Computed values

| Formula | Space group | Case | Method | Remark | Surface energy [J/m²] |
|---|---|---|---|---|---|
| Hf5Ca3O3N5 | No. 123 | (001)-oriented surface | DFT (r2SCAN) | - | 0.5 |
| Ag2BaO4 | No. 88 | (101)-oriented surface | DFT (r2SCAN) | - | 1.0 |
| CoCu3Be8 | R3m | (11-26) surface | DFT (r2SCAN) | - | 2.4 |
| SnPbY2Ge2 | No. 59 | (001)-oriented surface | DFT (r2SCAN) | - | 0.3 |
| GaZnYGe | No. 164 | (0001)-oriented surface | DFT (r2SCAN) | - | 0.7 |
| Pt3Ca5 | No. 193 | (11-22)-oriented surface | DFT (r2SCAN) | - | 0.7 |
| NaSrBF4SO4 | No. 59 | (120)-oriented surface | DFT (r2SCAN) | - | 0.3 |
| Ir2RhS4 | No. 12 | (100)-oriented surface | r2SCAN+rVV10 | - | 1.0 |
| BAs | P63mc | (11-24) surface | DFT (r2SCAN) | may be polar | 1.6 |
| IrScO4 | No. 14 | (100)-oriented surface | DFT (r2SCAN) | - | 1.1 |
| Ti2SiC | P63/mmc | (10-11) surface | DFT (r2SCAN) | - | 2.3 |
| Ga2MgSiP4 | No. 31 | (120)-oriented surface | DFT (r2SCAN) | - | 0.8 |
| MgCdS2 | R32 | (01-12) surface | DFT (r2SCAN) | - | 0.4 |
| ScAl3N4 | Cm | (010) surface | DFT (r2SCAN) | - | 1.9 |
| NbNa3S4 | No. 114 | (110)-oriented surface | r2SCAN+rVV10 | - | 0.4 |
| BiCaO2Cl | No. 11 | (100)-oriented surface | r2SCAN+rVV10 | - | 0.5 |
| Pt4Zn5Mg3O16 | No. 3 | (110)-oriented surface | DFT (r2SCAN) | - | 1.6 |
| ZrAs | No. 63 | (111)-oriented surface | DFT (r2SCAN) | - | 0.8 |
| Al5GeP4 | No. 82 | (130)-oriented surface | DFT-PBEsol | - | 0.8 |
| Ca4Ga6O14 | No. 160 | (11-20)-oriented surface | DFT (r2SCAN) | - | 1.3 |
| NbNaS6 | No. 9 | (010)-oriented surface | r2SCAN+rVV10 | - | 0.3 |
| Co3MnNbSi | No. 160 | (11-20)-oriented surface | DFT (r2SCAN) | - | 2.5 |
| Zr3LuN4 | No. 221 | (310)-oriented surface | DFT (LDA) | - | 2.3 |
| AlPtSi | No. 64 | (310)-oriented surface | DFT (r2SCAN) | - | 1.6 |
| Cu2BiSbSe4 | No. 31 | (001)-oriented surface | r2SCAN+D4 | - | 0.3 |
| La3CTe | No. 62 | (103)-oriented surface | DFT-PBEsol | - | 0.7 |
| Ce2LiKO5 | No. 140 | (001)-oriented surface | DFT (r2SCAN) | may be polar | 1.8 |
| GaCuBa | No. 194 | (10-12)-oriented surface | DFT (r2SCAN) | - | 0.6 |
| B5CN4 | No. 51 | (103)-oriented surface | DFT-PBEsol | - | 3.4 |
| Pa4N5Te3 | No. 139 | (001)-oriented surface | DFT (r2SCAN) | - | 0.1 |
| PtCu2Zn | P4/mmm | (111) surface | r2SCAN+rVV10 | - | 1.8 |
| Be2P2O7 | No. 62 | (010)-oriented surface | DFT (r2SCAN) | - | 0.4 |